AlGa3N6Sc2 in C2/m, No. 12 was studied in HSE06, where its lattice constant a equals 10.02 Å, its unit-cell parameter b equals 3.046 Å, its lattice parameter c equals 8.523 Å, its density equals 5.775 g/cc, its average nearest-neighbour interatomic distance equals 2.085 Å and its lattice angle β of the conventional cell equals 114.9 deg. the Se4SnTa2 (100) surface in Imm2, No. 44 (6.8 Å film) was studied in PBEsol, where its surface energy per unit area equals 1.01 J/m². Within r2SCAN, Ra substituting for Ba in Ba2Nb5O9 in P4/mmm (1 in 4) is found to have a lattice constant a of 4.184 Å, a lattice parameter c of 12.28 Å, an average distance from the impurity site to the 12 nearest atoms of 2.936 Å and an atomic volume change ΔΩ/Ω0 of 0.558 %. Within rVV10, NiAs-type PtSn in P6_3/mmc, No. 194 is found to have an electronic DOS in a window of about ±0.4 eV centered on the Fermi energy of 0.426 states/eV per atom. the Br3CdIn (001) surface in Pnma, No. 62 (15.1 Å film) was studied in PBEsol, where its ionization potential (IP) equals 5.55 eV. Ga on the Zn site in In2Sr2Zn in C2/m, No. 12 (1 in 6) was studied in HSE06, where its electronic DOS in a window of about ±0.4 eV centered on the Fermi energy equals 0.525 states/eV per atom. Co3Ir5 in Cmmm, No. 65 was studied in MS1, where its electronic DOS in a window of about ±0.4 eV centered on the Fermi energy equals 1.082 states/eV per atom, its spin polarization P close to the Fermi level equals 15.07 % and its highest spin magnetic moment among all atomic sites equals 1.698 Bohr magnetons. Within PBEsol, NV2Zn in P6_3/mmc, No. 194 is found to have an E_f of -0.78 eV per atom. Within vdW-DF3-opt2, a neutral Sn-on-Si antisite defect (site 2 of 4) in GeSi2Sn in Pmm2, No. 25 (32-atom cell) is found to have an electronic DOS in a window of about ±0.4 eV centered on the Fermi energy of 0.125 states/eV per atom. Within PBEsol, the AuNi2Zn (100) surface in Pmmn, No. 59 (10.6 Å film) is found to have a surface energy per unit area of 1.61 J/m². Ir2La2NiRu in C2/m, No. 12 was studied in SevenNet-l3i5 (machine-learned potential), where its K0 equals 142 GPa. Si on the In site in Al2InIr3 in P4/mmm, No. 123 (1 in 4) was studied in r2SCAN (remark: doubtful), where its electronic DOS in a window of about ±0.4 eV centered on the Fermi energy equals 0.219 states/eV per atom. Within HSE06, B on the P site in P3Pd in Im-3, No. 204 (1 in 24) is found to have a ΔE_sub of 1.10 eV. CaGe2PtSi in I4mm, No. 107 was studied in PET-MAD-S 1.6 (machine-learned potential) (remark: without LO-TO splitting), where its highest Γ-point phonon frequency equals 358 cm^-1. The (010) surface of Ti2TaAl3 in Cmmm (17.8 Å film) was studied in PET-OMAD-S (machine-learned potential), where its surface energy per unit area equals 1.73 J/m². Within HSE06, the CoNi2V3 (110) surface in P4/mmm, No. 123 (5.3 Å film) (remark: doubtful: it includes the strain energy of another functional's geometry) is found to have a surface energy per unit area of 2.93 J/m². Within r2SCAN, Se on the Sb site (site 2 of 5) in As3Ga4In4Sb5 in Pmm2, No. 25 (1 in 10) (remark: doubtful) is found to have a ΔE_sub of -0.23 eV. Au4InMgSc2 in R-3m, No. 166 was studied in HSE06, where its electronic DOS in a window of about ±0.2 eV centered on the Fermi energy equals 0.377 states/eV per atom. The (001) surface of Ba2InO4 in I4/mmm (19.8 Å film) was studied in r2SCAN, where its average nearest-neighbour interatomic distance equals 2.275 Å, its z_max − z_min of the slab's atomic positions equals 17.52 Å and its shortest interatomic distance equals 2.114 Å. Within HSE06, the (110) surface of NbRhCoGa in F-43m (4.3 Å film) is found to have a total magnetic moment per atom of 0.05 μ_B/atom. The (100) surface of CrRu2 in Pnma (10.3 Å film) was studied in r²SCAN+rVV10 (remark: doubtful: it includes the strain energy of another functional's geometry), where its surface energy per unit area equals 3.48 J/m². Within r²SCAN+rVV10, MnPtSe4 in C2/m, No. 12 (remark: not the ground state; doubtful: the moment doesn't fit the electron count, so bands are partly filled on this k-mesh) is found to have a highest spin magnetic moment among all atomic sites of 3.530 Bohr magnetons. Within vdW-DF3-opt2, the F3Ir2O2 (110) surface in C2/c, No. 15 (8.7 Å film) (remark: doubtful: it includes the strain energy of another functional's geometry) is found to have a surface energy per unit area of 1.72 J/m². Within CAM-B3LYP, a neutral vacancy on the Sr sublattice in Cu2S5Sr2U in C2/m, No. 12 (30-atom cell) is found to have a total magnetic moment per cell of 4 Bohr magnetons and a highest spin magnetic moment among all atomic sites of 1.528 Bohr magnetons.